compound	space group	system	functional	remark	mean electron effective mass [m_e]
ordered MoS0.5SeTe0.5	Cm	sheet, 4L	rVV10	doubtful	0.61
ordered BiOBr0.5I0.5	P4mm	sheet, 2L	r²SCAN	-	0.23